Computed values

1. rhombohedral YPd4CuZn2 (R-3m): r2SCAN meta-GGA main component Vzz of the EFG tensor at Zn 3.89 ×10²¹ V/m², η of the EFG at Zn 0.00, Zn quadrupolar coupling constant CQ (absolute value) 11.5 MHz, highest ν_NQR(Zn) 3.45 MHz
2. triclinic FrGaSeS (P-1): r²SCAN+rVV10 main component Vzz of the EFG tensor at Se -22.5 ×10²¹ V/m², η of the EFG at Se 0.32, main component Vzz of the EFG tensor at S -9.87 ×10²¹ V/m², η of the EFG at S 0.40, S quadrupolar coupling constant CQ (absolute value) 16.6 MHz, highest ν_NQR(S) 8.50 MHz